Calculations on a V_As-Te_As pair in zincblende gallium arsenide (space group F-43m) (charge +2, atom: As with 4 Ga at 2.40 to 2.49 Å, 4.0 Å from the defect) with r²SCAN yield a ground-state q_Bader(As) of -0.65 e and an As Bader charge variation ΔQ with respect to the perfect lattice of 0.02 e.